Calculated properties

1. Ti2TaNbMo12 (space group I4/mmm): PET-MAD-S 1.6 (machine-learned potential) bulk modulus B 171 GPa
2. NbTi$_5$C$_2$ (space group Pm): PBEsol atomic volume 14 Å^3/atom
3. InGaSe3 (space group C2/m), sheet, 1 layer: HSE06+D3(BJ) electron effective mass 0.27 m₀
4. InAu$_5$Mn (space group P4/mmm), Sn$_\text{In}$ center, 1 out of 4: HISS average DOS within approximately ±0.4 eV of the Fermi level 0.268 states/eV per atom, near-E$_F$ spin polarization -7.43 %, total spin moment per cell 19.24 μB, largest on-site spin moment 4.683 μB